Computed values

The As-Fe pair (As_N–Fe_Ga) in gallium nitride (GaN) (charge 0, spin 5/2, about C3v symmetry, nucleus: Ga with 3 N at 1.93 to 1.94 Å and 1 As at 2.27 Å, 3.8 Å from the atom with the most spin, mean of 3 alike) was studied in hybrid DFT (HSE06) (remark: the isotropic part lacks core polarization), where its ⁶⁹Ga isotropic hyperfine coupling equals 6.32 MHz and its Ga-69 dipolar hyperfine constant A_dip (A∥ = A_iso + 2A_dip) equals 1.38 MHz.